DFT results

MgCu₄P₂ (space group R-3m, rhombohedral), uniaxial ε_[11-20] = +2%, ε⊥ = 0 / SevenNet-0 (machine-learned potential) / strain energy per atom: 2.934 meV per atom / uniaxial stress (tension positive): 3.316 GPa
NaNbS₂ (space group P-6m2, hexagonal) / DFT-PBEsol / enthalpy of formation: -1.3 eV per atom